Calculated properties

LuPtBi in P4_2/mmc / GGA-PBEsol / DOS within ~0.2 eV of EF 0.456 states/eV per atom
GeI4 in P-43m, on the lattice of SnI4 / HSE / computed bandgap energy 2.02 eV
Ru4GeSi3 in R3, under biaxial strain of +2% in the (0001) plane, other dimensions fixed / HSE06@PBE (remark: doubtful: the step to a band edge, which was taken from another method's bands, may not hold here) / computed minimum direct band gap 0.356 eV
Cs4ClBr3 in Cmmm, -1.5% biaxial strain in the (001) plane, other dimensions held / GGA-PBE / conduction-band effective mass 0.33 m0